Calculated properties

According to SG4, a (110)-oriented HgPt surface (P4/mmm) (thickness t = 8.4 Å) has a density of states within about 0.2 eV of the Fermi energy of 0.394 states/eV per atom. At the HSEsol level, Si(Cu) (next to 4 Al and 4 Cu) in D03 AlCu3 (1/24 substitution) shows a density of states within about 0.4 eV of the Fermi energy of 0.213 states/eV per atom. According to mBJ, Ni3Pb2S2 (R-3m) has a calculated E_LUMO − E_HOMO of 0.000 eV. According to GGA-PBEsol, a neutral Se vacancy (site 2 of 3) in Y6CSe5 (C2/m) (36-atom cell, from the pure elements) has a formation energy of 4.10 eV.